{"compound": "AgNiO2", "system": "(100) thin film, about 10 Å thick (on the ordered crystal's own axes)", "method": "r2SCAN", "remark": "doubtful", "E_vac − E_CBM [eV]": 5.2}
{"compound": "Rb2TeSe2", "space_group": "Cmc21", "system": "(110) surface, 6.3 Å film", "method": "LDA", "E_vac − E_CBM [eV]": 2.1}
{"compound": "ThS2", "space_group": "Fm-3m", "system": "(311) surface, 11.9 Å film", "method": "PBEsol+SOC", "E_vac − E_CBM [eV]": 3.4}
{"compound": "ScAlTa2O8(100) slab", "space_group": "Cmmm", "system": "9.7 Å film", "method": "r2SCAN+rVV10", "E_vac − E_CBM [eV]": 5.9}
{"compound": "RbMgMnCl6(100) slab", "space_group": "C2", "system": "13.0 Å film", "method": "r2SCAN", "E_vac − E_CBM [eV]": 6.4}
{"compound": "hexagonal LaBr3(0001) slab", "system": "6.7 Å film", "method": "LDA", "E_vac − E_CBM [eV]": 3.6}
{"compound": "SrIn2I4(100) slab", "space_group": "C2/m", "system": "18.2 Å film", "method": "r2SCAN", "E_vac − E_CBM [eV]": 3.1}
{"compound": "LaSeCl(100) slab", "space_group": "Pnma", "system": "15.0 Å film", "method": "r2SCAN+SOC", "E_vac − E_CBM [eV]": 4.4}
{"compound": "LuScS2Br2", "space_group": "Pmm2", "system": "2D form, 2 layers", "method": "HSE06+D3(BJ)", "remark": "doubtful", "E_vac − E_CBM [eV]": 4.2}
{"compound": "Mg2Cd3Se3Te2(11-20) slab", "space_group": "R3m", "system": "6.6 Å film", "method": "HISS", "E_vac − E_CBM [eV]": 3.5}
{"compound": "In2O3", "space_group": "Pbcn", "system": "(010) surface, 5.5 Å film", "method": "r2SCAN", "E_vac − E_CBM [eV]": 5.4, "expt.": "In2O3 (Ia-3): electron affinity = 4.3 eV"}
{"compound": "BaRhTeO6(11-20) slab", "space_group": "P312", "system": "5.2 Å film", "method": "HISS", "remark": "doubtful: this k-mesh is coarse for a metal", "E_vac − E_CBM [eV]": 4.5}
{"compound": "SrHN(110) slab", "space_group": "I4mm", "system": "10.6 Å film", "method": "HSE12", "E_vac − E_CBM [eV]": 0.9}
{"compound": "MgCdS2(010) slab", "space_group": "Pmc21", "system": "14.1 Å film", "method": "r2SCAN", "E_vac − E_CBM [eV]": 3.9}
{"compound": "Cd4ZnSe2Te3", "space_group": "Imm2", "system": "(010) surface, 8.8 Å film", "method": "sX-LDA", "E_vac − E_CBM [eV]": 4.2}
{"compound": "SrMgH4", "space_group": "Cmc21", "system": "(010) surface, 13.3 Å film", "method": "r2SCAN+rVV10", "E_vac − E_CBM [eV]": 1.9}
{"compound": "IrSnSe(100) slab", "space_group": "P21/c", "system": "11.8 Å film", "method": "optB86b-vdW", "E_vac − E_CBM [eV]": 4.2}
{"compound": "RbMgCrBr6", "system": "(11-20) thin film, about 10 Å thick, with I for the outermost Br", "method": "r2SCAN", "E_vac − E_CBM [eV]": 5.6}
{"compound": "Rb5Au3O2(100) slab", "space_group": "Pbam", "system": "14.6 Å film", "method": "AM05", "E_vac − E_CBM [eV]": 1.7}
{"compound": "CdHgS2(100) slab", "space_group": "P-4m2", "system": "6.2 Å film", "method": "r2SCAN", "E_vac − E_CBM [eV]": 4.4}
{"compound": "Na3ScF6", "space_group": "P21/c", "system": "(001) surface, 8.1 Å film", "method": "HISS", "E_vac − E_CBM [eV]": 0.8}
{"compound": "PbClI(100) slab", "space_group": "P4/nmm", "system": "11.8 Å film", "method": "HSE06", "E_vac − E_CBM [eV]": 4.1}
{"compound": "RbPbTlBr6(11-20) slab", "space_group": "P312", "system": "7.5 Å film", "method": "PBEsol+D3(BJ)", "E_vac − E_CBM [eV]": 4.8}
{"compound": "KYO2(11-20) slab", "space_group": "P63/mmc", "system": "6.9 Å film", "method": "HSE06", "E_vac − E_CBM [eV]": 0.8}
{"compound": "Cd4HgTe5(100) slab", "space_group": "I-4m2", "system": "6.9 Å film", "method": "r2SCAN", "E_vac − E_CBM [eV]": 3.8}
{"compound": "LaCoC2(110) slab", "space_group": "Amm2", "system": "11.8 Å film", "method": "BEEF-vdW", "E_vac − E_CBM [eV]": 3.2}
{"compound": "SnGeSi4(100) slab", "space_group": "I-4m2", "system": "4.0 Å film, hydrogen-capped", "method": "PBEsol", "E_vac − E_CBM [eV]": 3.3}
{"compound": "RbSb", "space_group": "P212121", "system": "(001) surface, 6.4 Å film", "method": "sX-LDA", "E_vac − E_CBM [eV]": 1.5}
{"compound": "plattnerite (PbO2)", "system": "(100) facet, 5.0 Å film", "method": "HSE06", "E_vac − E_CBM [eV]": 6.9}
{"compound": "RbTlS(110) slab", "space_group": "C2/m", "system": "12.6 Å film", "method": "PBEsol", "E_vac − E_CBM [eV]": 2.3}
{"compound": "Ca5S4Se", "space_group": "C2/m", "system": "(010) surface, 4.0 Å film", "method": "PBEsol+D3", "E_vac − E_CBM [eV]": 1.5}
{"compound": "In3GaSe3S", "space_group": "Pmc21", "system": "2D form, 2 layers", "method": "vdW-DF2", "E_vac − E_CBM [eV]": 4.9}